{"formula": "La2Co", "sg": "Pnma", "xc": "r2SCAN meta-GGA", "bulk modulus B [GPa]": 40}
{"formula": "Ca₆ZrO₈", "sg": "Fmmm", "xc": "r2SCAN meta-GGA", "bulk modulus B [GPa]": 114}
{"formula": "RbSiF₅", "sg": "P2₁/c", "xc": "r2SCAN+rVV10", "bulk modulus B [GPa]": 30}
{"formula": "LaOBr", "sg": "P4/nmm", "xc": "r2SCAN meta-GGA", "bulk modulus B [GPa]": 42}
{"formula": "Sn₈TeS₇", "sg": "R3", "xc": "r2SCAN+rVV10", "bulk modulus B [GPa]": 28}
{"formula": "AuCu3-type YPt₃", "xc": "r2SCAN meta-GGA", "bulk modulus B [GPa]": 186}
{"formula": "Cr₄SeS₃", "sg": "I4/mmm", "xc": "r2SCAN+rVV10", "bulk modulus B [GPa]": 96}
{"formula": "NaMn5Ir4As", "sg": "P4/nmm", "xc": "r2SCAN meta-GGA", "bulk modulus B [GPa]": 96}
{"formula": "Al₂Si₃₄C₃₅O", "sg": "Pm", "xc": "r2SCAN meta-GGA", "bulk modulus B [GPa]": 223}
{"formula": "NaTa2N3", "sg": "P63/mmc", "xc": "r2SCAN meta-GGA", "bulk modulus B [GPa]": 161}
{"formula": "Hg₂SiO₄", "sg": "Fddd", "xc": "r2SCAN meta-GGA", "bulk modulus B [GPa]": 74}
{"formula": "Ni2TiIn", "sg": "Pmma", "xc": "r2SCAN meta-GGA", "bulk modulus B [GPa]": 143}
{"formula": "Cu₂TiCl₆", "sg": "P-1", "xc": "r2SCAN+rVV10", "bulk modulus B [GPa]": 31}
{"formula": "CuAu-ordered AgInSe₂", "observed": "AgInSe2 (chalcopyrite, I-42d): bulk modulus 42 GPa", "xc": "r2SCAN+rVV10", "bulk modulus B [GPa]": 54}
{"formula": "ZrMoO₅", "sg": "C2/c", "xc": "r2SCAN meta-GGA", "bulk modulus B [GPa]": 37}
{"formula": "GdCd₇Zn₈SbTe₇Se₈", "sg": "R3m", "xc": "r2SCAN+rVV10", "bulk modulus B [GPa]": 49}
{"formula": "PbIn₃₂Sn₈S₃₁", "sg": "R3", "xc": "r2SCAN meta-GGA", "bulk modulus B [GPa]": 30}
{"formula": "Cs₄MgCd₅Te₂S₆", "sg": "P2₁", "xc": "r2SCAN+rVV10", "bulk modulus B [GPa]": 25}
{"formula": "ZrPt₃", "sg": "P6₃/mmc", "xc": "r2SCAN meta-GGA", "bulk modulus B [GPa]": 241}
{"formula": "La₂GeSe", "sg": "I4₁/amd", "xc": "r2SCAN meta-GGA", "bulk modulus B [GPa]": 63}
{"formula": "Ti₃₀N₃₁", "sg": "P3m1", "xc": "r2SCAN meta-GGA", "bulk modulus B [GPa]": 294}
{"formula": "SrBi2O4", "sg": "I4/mmm", "xc": "r2SCAN meta-GGA", "bulk modulus B [GPa]": 38}
{"formula": "Mn2Ti3SnO12", "sg": "Cmmm", "xc": "r2SCAN+U", "bulk modulus B [GPa]": 232}
{"formula": "CdP₂O₆N₂H₆", "sg": "P-3", "xc": "r2SCAN+D4", "bulk modulus B [GPa]": 41}
{"formula": "Sr₂BeTiO₅", "sg": "Imma", "xc": "r2SCAN meta-GGA", "bulk modulus B [GPa]": 150}
{"formula": "Hf₂N₂S", "sg": "P-3m1", "xc": "r2SCAN+rVV10", "bulk modulus B [GPa]": 182}
{"formula": "KBaRhMoO₆", "sg": "F-43m", "xc": "r2SCAN meta-GGA", "bulk modulus B [GPa]": 177}
{"formula": "Yb₆Cu₂₂Zn", "sg": "Fm-3m", "xc": "r2SCAN meta-GGA", "bulk modulus B [GPa]": 94}
{"formula": "Co₅Ir", "sg": "R-3m", "xc": "r2SCAN meta-GGA", "bulk modulus B [GPa]": 234}
{"formula": "Tl₃Al₅O₁₂", "sg": "Ia-3d", "xc": "r2SCAN meta-GGA", "bulk modulus B [GPa]": 161}
{"formula": "LiCa₂YSeS₃", "sg": "Pnma", "xc": "r2SCAN meta-GGA", "bulk modulus B [GPa]": 48}
{"formula": "LiSc12(NH)(NH2)5F30", "sg": "P1", "xc": "r2SCAN meta-GGA", "bulk modulus B [GPa]": 30}